compound & symmetry & system & method & remark & result \\
\hline
tetragonal Ru$_{2}$Al$_{3}$ & I4/mmm, tetragonal & tungsten impurity atoms dissolved, chemical potentials bounded by the elemental phases or spontaneous vacancy formation, competing compounds not considered & r²SCAN & this method missed its lab check & equilibrium activation energy of diffusion by Al vacancies, from its most stable site (Ru-rich) 3.50 eV; equilibrium activation energy of diffusion by Al vacancies, from its most stable site (Al-rich) 5.10 eV \\
SiO$_{2}$ on Si$_{0.5}$Ge$_{0.5}$(001) pseudomorphic to Si & - & Si dangling bond (backed by two Si and one Ge, a model of the Pb1 centre) near the interface, 1.0 Å into the Si0.5Ge0.5 from interface 1, total charge 0, reaction: Si• + HCl → Si-Cl + H & r²SCAN & one path at one site in one model; not checked against measurements & energy of the initial state relative to the neutral dangling bond alone and HCl in the gas -0.02 eV; energy of the final state relative to the neutral dangling bond alone and HCl in the gas 1.32 eV; reaction energy from separated reactants to separated products 1.40 eV \\
amorphous Ga-Zn oxide (Ga:Zn = 1:1) & - & O atom (bonded to 2 Ga and 1 Zn; 3.77 Å from the defect) at an O vacancy (charge 0; the missing O was bonded to 1 Ga and 2 Zn; nearest metals Ga at 1.5 Å, Zn at 1.8 Å, Zn at 2.1 Å, Ga at 2.8 Å and Ga at 3.3 Å) & r²SCAN & not checked against measurements; a learned potential made the glass; with the core hole its sign may differ & initial-state O 1s binding-energy shift (relative to its element's mean in the defect-free film) -0.31 eV; initial-state O 1s binding-energy shift (relative to the same atom without the defect) -0.02 eV \\
a shorted capacitor of polar (Pca21) ZrO2 (001) between CoAl(110) electrodes & - & 8 cation planes thick, CsCl-type CoAl strained to fit the film, abrupt single-domain model, polarization counted from cubic fluorite & LDA on r2SCAN+rVV10 geometries & the same calculation in r2SCAN+rVV10 missed its lab check; the electrode is strained by up to 6.5%; sensitive to spin; includes any change in the interface's bonding & change in the electron barrier on polarization switching (pointing away from the electrode minus toward it) -1.05 eV \\
boron-doped amorphous silica (4 B per 15 Si, Si$_{30}$B$_{8}$O$_{72}$ supercell) & - & reaction B-O + H2 → B-H + H-O of one molecule with one B-O bond, at a representative 1.36 Å B–O bond, attacked B coordinated by 3 O, leaving O by 1 B and 1 Si, B–O–Si angle 125° & rev-vdW-DF2 on r2SCAN+rVV10 geometries & barely checked against measurements; the glass is a bond-switching model; probably about 0.2 eV too low, to judge by coupled cluster on molecules; the attacked bond doesn't fully break & transition-state energy (relative to the free gas and the empty glass) 2.04 eV; activation barrier (from the molecule's lowest state beside the bond) 2.19 eV \\
amorphous In-Zn oxide (In:Zn = 2:1) & - & O atom (bonded to 3 In; 3.97 Å from the defect) at an O vacancy (charge +2; the missing O was bonded to 2 In and 1 Zn; nearest metals In at 2.4 Å, Zn at 2.6 Å, In at 2.8 Å, In at 3.0 Å and In at 3.1 Å) & LAK on r2SCAN geometries & such values missed their lab check; a learned potential made the glass & quadrupole coupling C_Q of ¹⁷O 4.09 MHz \\
Ge & - & Bi–C defect pair (Bi$_{\mathrm{Ge}}$–C$_{\mathrm{Ge}}$), at the measured lattice, charge +1, C3v symmetry, local vibrational mode: the highest of 2, 2-fold degenerate & HSE06 & - & harmonic wavenumber (64-site cell, one k-point) 562 cm-1 \\
wurtzite CdSe & - & Pt substituting for Cd (Pt$_{\mathrm{Cd}}$), dopant-favourable growth limit, (Δμ_Pt, Δμ_Cd) = (-0.2, -0.89) eV with respect to the elements & r2SCAN+rVV10 with HSE06 band edges & not checked against measurements & formation energy with Fermi level at valence band top (charge +3) 2.01 eV; formation energy with Fermi level at valence band top (charge +2) 1.67 eV; formation energy with Fermi level at valence band top (charge +1) 1.60 eV; formation energy with Fermi level at valence band top (charge 0) 2.23 eV; formation energy with Fermi level at valence band top (charge -1) 3.67 eV; formation energy with Fermi level at valence band top (charge -2) 5.56 eV \\